DFT results

We ran LAK on r²SCAN geometries on an O atom (bonded to 1 In, 1 Ga and 2 Zn; 2.68 Å from the defect) at an O vacancy holding one H (charge +1; as H on metal; the missing O was bonded to 1 In, 1 Ga and 2 Zn; nearest metals Zn at 1.7 Å, Zn at 1.9 Å, Ga at 2.2 Å, In at 2.5 Å and Zn at 3.1 Å) in amorphous InGaZnO4 of low density (4.75 g/cm³) (remark: such values missed their lab check; a learned potential made the glass) and found that its ¹⁷O C_Q is 2.61 MHz.